Simulation summary

formula & space group & case & theory & result \\
\hline
LiCl·H2O & Cmcm & interstitial Cl & r²SCAN with HSE06 band edges & (+/0) thermodynamic transition level above the valence band edge 2.15 eV; (+/0) thermodynamic transition level below the conduction band edge 4.79 eV; (0/-) thermodynamic transition level above the valence band edge 3.02 eV; (0/-) thermodynamic transition level below the conduction band edge 3.92 eV \\
wurtzite AlSb & P6$_{3}$mc & Te$_{\mathrm{Sb}}$ defect & r²SCAN+rVV10 with HSE06 band edges & (+/-) thermodynamic transition level above the valence band edge 1.50 eV; (+/-) thermodynamic transition level below the conduction band edge 0.14 eV \\
BaIn2O4 & P21/c & La on Ba's site, site 4e at 0.25 0.74 0.31 & hybrid DFT (HSE06) & (+/0) thermodynamic transition level above the valence band edge 2.78 eV; (+/0) thermodynamic transition level below the conduction band edge 0.00 eV \\
monoclinic HfO$_{2}$ & - & nearest-neighbor Sn$_{\mathrm{Hf}}$–N$_{\mathrm{O}}$ pair & hybrid DFT (HSE06) & (4+/2+) thermodynamic transition level above the valence band edge 1.15 eV; (4+/2+) thermodynamic transition level below the conduction band edge 4.54 eV; (2+/+) thermodynamic transition level above the valence band edge 1.69 eV; (2+/+) thermodynamic transition level below the conduction band edge 4.00 eV; (+/-) thermodynamic transition level above the valence band edge 1.72 eV; (+/-) thermodynamic transition level below the conduction band edge 3.97 eV \\